{"compound": "Al2O3", "space_group": "P63/mmc", "system": "(10-10) surface, 7.8 Å film", "method": "LDA", "remark": "doubtful: it includes the strain energy of another functional's geometry", "specific surface energy [J m-2]": 1.72, "experiment": "Al2O3 (phase not stated): mean surface energy = 0.905 J/m² (polycrystal)"}
{"compound": "Sc₂Zr₃C₄(001)", "space_group": "#12", "system": "14.1 Å thick", "method": "r²SCAN", "N(E) within ~0.2 eV of EF [states/eV per atom]": 0.454}
{"compound": "LaCu₁₀In", "space_group": "#47", "system": "neutral Cu vacancy (VCu) (site 2 of 5), 24-atom cell, μi = μi(pure element)", "method": "PET-OMat-S (machine-learned potential)", "formation energy [eV]": 1.18}
{"compound": "WCoGe(101̄0)", "space_group": "#189", "system": "20.7 Å thick", "method": "r²SCAN", "specific surface energy [J m-2]": 2.32}
{"compound": "InGa₂P₃(100)", "space_group": "#12", "system": "17.9 Å thick", "method": "MS-B86bl", "VBM depth below vacuum [eV]": 4.63}
{"compound": "Cu₃SbTe₄", "space_group": "#121", "system": "substitutional Ag on the Cu site (AgCu) (site 2 of 2), 1 in every 12 substituted", "method": "r²SCAN", "unit-cell parameter a [Å]": 6.100, "unit cell dimension c [Å]": 12.17, "avg. dopant–NN distance (4 neighbors) [Å]": 2.736, "relative variation of the volume per atom [%]": 1.407}
{"compound": "Sr₅Ge₃", "space_group": "#140", "system": "substitutional Sb on the Ge site (SbGe) (9-fold site), 1 in every 12 substituted", "method": "N12", "N(E) within ~0.4 eV of EF [states/eV per atom]": 0.516}
{"compound": "Sn₃Ge₁₂Si", "space_group": "#156", "system": "neutral F in an interstitial position (Fᵢ), 48 atoms/cell", "method": "PBEsol", "remark": "doubtful", "cell spin magnetic moment [μB]": 0.173, "largest on-site spin moment [μB]": 0.014}
{"compound": "Sr₂NbO₄(100)", "space_group": "#139", "system": "10.0 Å thick", "method": "HSE06", "N(E) within ~0.2 eV of EF [states/eV per atom]": 0.239}
{"compound": "Sc₂Pt₅Zn(100)", "space_group": "#55", "system": "5.6 Å thick", "method": "r²SCAN+SOC", "work function φ [eV]": 3.90}
{"compound": "Ca₂Hg₂Zn₃S₇", "space_group": "#8", "method": "PBEsol", "direction-averaged hole mass mh (harmonic mean) [mₑ]": 0.487}
{"compound": "Ir₃Co(112̄0)", "space_group": "#187", "system": "8.1 Å thick", "method": "HSE06", "remark": "doubtful: it includes the strain energy of another functional's geometry", "specific surface energy [J m-2]": 2.72}